{"compound": "Ba2AgIn", "space_group": "P4/mmm", "method": "r2SCAN", "ωp [eV]": 3.32, "r.m.s. Fermi speed [×10⁵ m/s]": 5.20, "product of electrical resistivity ρ and carrier mean free path λ [×10⁻¹⁶ Ω m²]": 24.9, "smallest principal plasma frequency [eV]": 3.24, "largest intraband plasma frequency [eV]": 3.49, "ρ0λ along the best axis [×10⁻¹⁶ Ω m²]": 22.5}
{"compound": "La5Zr2S12", "space_group": "C2/m", "method": "r2SCAN+rVV10", "ωp [eV]": 1.12, "r.m.s. Fermi speed [×10⁵ m/s]": 1.28, "product of electrical resistivity ρ and carrier mean free path λ [×10⁻¹⁶ Ω m²]": 59.7, "smallest principal plasma frequency [eV]": 0.56, "largest intraband plasma frequency [eV]": 1.63, "ρ0λ along the best axis [×10⁻¹⁶ Ω m²]": 33.4}
{"compound": "Ti4NbIr3", "space_group": "Pmmm", "method": "r2SCAN", "ωp [eV]": 3.76, "r.m.s. Fermi speed [×10⁵ m/s]": 3.76, "product of electrical resistivity ρ and carrier mean free path λ [×10⁻¹⁶ Ω m²]": 14.0, "smallest principal plasma frequency [eV]": 2.70, "largest intraband plasma frequency [eV]": 5.05, "ρ0λ along the best axis [×10⁻¹⁶ Ω m²]": 7.66}
{"compound": "LaCuGe", "space_group": "I4_1md", "method": "r2SCAN", "ωp [eV]": 1.88, "r.m.s. Fermi speed [×10⁵ m/s]": 1.99, "product of electrical resistivity ρ and carrier mean free path λ [×10⁻¹⁶ Ω m²]": 31.6, "smallest principal plasma frequency [eV]": 1.88, "largest intraband plasma frequency [eV]": 1.89, "ρ0λ along the best axis [×10⁻¹⁶ Ω m²]": 30.2}